Simulation summary

cubic AlP (100)/monoclinic ZnAs$_2$ (100) interface by r²SCAN+rVV10 with HSE06 band edges -> VBO (film − the substrate) -0.89 eV, CBO (film − the substrate) 0.50 eV
C2/m AlNbO4(110) on Fm-3m CsF(110) by r²SCAN+rVV10 with HSE06 band edges -> VBO (film − the substrate) 1.88 eV, CBO (film − the substrate) -0.35 eV
orthorhombic Cu$_2$ZnSiS$_4$ (010)/trigonal SrZn$_2$As$_2$ (0001) interface by r²SCAN+rVV10 with HSE06 band edges -> VBO (film − the substrate) -1.01 eV, CBO (film − the substrate) 0.60 eV
cubic SrCl$_2$ (110)/orthorhombic SrN$_6$ (011) interface by r²SCAN+rVV10 with HSE06 band edges -> VBO (film − the substrate) -0.94 eV, CBO (film − the substrate) 0.79 eV
hexagonal InN (10$\bar{1}$0)/rhombohedral CaPdF$_6$ (01$\bar{1}$2) interface by r²SCAN+rVV10 with HSE06 band edges -> VBO (film − the substrate) 2.94 eV, CBO (film − the substrate) -0.81 eV
tetragonal AlGaAs$_2$ (100) [zincblende (110)]/tetragonal CuGaSe$_2$ (110) interface by r²SCAN+rVV10 with dielectric-dependent hybrid r²SCAN band edges (remark: not checked against measurements) -> VBO (film − the substrate) 0.05 eV, CBO (film − the substrate) 0.58 eV
orthorhombic Sr$_2$SnS$_4$ (010)/cubic Ge (110) interface by r²SCAN+rVV10 with HSE06 band edges -> VBO (film − the substrate) -1.79 eV, CBO (film − the substrate) 1.12 eV
Pna21 ZnSiN2(010) on Ibam Ba2ZnSb2(010) by r²SCAN+rVV10 with HSE06 band edges -> VBO (film − the substrate) -2.29 eV, CBO (film − the substrate) 1.97 eV
P42/nmc HfO2(001) on P21/m Zn3Mo2O9(10-2) by r²SCAN+rVV10 with HSE06 band edges -> VBO (film − the substrate) -0.59 eV, CBO (film − the substrate) 1.31 eV
cubic InSb (110)/tetragonal CaCrO$_4$ (100) interface by r²SCAN+rVV10 with HSE06 band edges -> VBO (film − the substrate) 3.48 eV, CBO (film − the substrate) 0.00 eV
P-4m2 CdZnTe2(100) [zincblende (110)] on F-43m GaP(110) by r²SCAN+rVV10 with HSE06 band edges -> VBO (film − the substrate) 0.15 eV, CBO (film − the substrate) -0.54 eV
trigonal Ag$_2$BaS$_2$ (0001)/rhombohedral SnSb$_2$Te$_4$ (0001) interface by r²SCAN+rVV10 with HSE06 band edges -> VBO (film − the substrate) -0.33 eV, CBO (film − the substrate) 1.44 eV
P42/ncm AuBr(001) on I4/mmm Ca4P2O(001) by r²SCAN+rVV10 with HSE06 band edges -> VBO (film − the substrate) -0.34 eV, CBO (film − the substrate) 0.13 eV
cubic KCl (100)/tetragonal Cu$_2$CdGeTe$_4$ (001) interface by r²SCAN+rVV10 with HSE06 band edges -> VBO (film − the substrate) -3.29 eV, CBO (film − the substrate) 2.78 eV
Fd-3m C(110) on P21/m Zn3Mo2O9(001) by r²SCAN+rVV10 with HSE06 band edges -> VBO (film − the substrate) 0.48 eV, CBO (film − the substrate) 1.38 eV
tetragonal Cu$_2$CdSnTe$_4$ (001)/cubic BaO (100) interface by r²SCAN+rVV10 with HSE06 band edges -> VBO (film − the substrate) 0.65 eV, CBO (film − the substrate) -2.06 eV
hexagonal InN (11$\bar{2}$0)/cubic BeTe (110) interface by r²SCAN+rVV10 with HSE06 band edges -> VBO (film − the substrate) -0.42 eV, CBO (film − the substrate) -2.12 eV
I-42d ZnSiAs2(110) on P-4m2 InGaP2(100) [zincblende (110)] by HSE06 (remark: not checked against measurements) -> VBO (film − the substrate) 0.24 eV, CBO (film − the substrate) 0.14 eV
I-42d ZnSnAs2(100) on F-43m InAs(100), fit 3 by r²SCAN+rVV10 (remark: not checked against measurements) -> VBO (film − the substrate) 0.21 eV, CBO (film − the substrate) 0.46 eV
hexagonal PrBr$_3$ (10$\bar{1}$1)/tetragonal Ba$_2$SnO$_4$ (001) interface by r²SCAN+rVV10 with HSE06 band edges (remark: 4f levels left out) -> VBO (film − the substrate) -2.43 eV, CBO (film − the substrate) -2.54 eV
trigonal AgScSe$_2$ (10$\bar{1}$0)/monoclinic GeS$_2$ (001) interface by r²SCAN+rVV10 with HSE06 band edges -> VBO (film − the substrate) 1.92 eV, CBO (film − the substrate) -0.19 eV
Pnma YF3(010) on I-42d ZnGeP2(110) by r²SCAN+rVV10 with HSE06 band edges -> VBO (film − the substrate) -5.00 eV, CBO (film − the substrate) 3.45 eV
tetragonal AlInAs$_2$ (001) [zincblende (100)]/tetragonal CdGeAs$_2$ (100) interface, fit 4 by r²SCAN+rVV10 (remark: not checked against measurements) -> VBO (film − the substrate) -0.26 eV, CBO (film − the substrate) 0.75 eV
hexagonal PbI$_2$ (0001) [4H polytype]/cubic ScF$_3$ (110) interface by r²SCAN+rVV10 with HSE06 band edges -> VBO (film − the substrate) 6.36 eV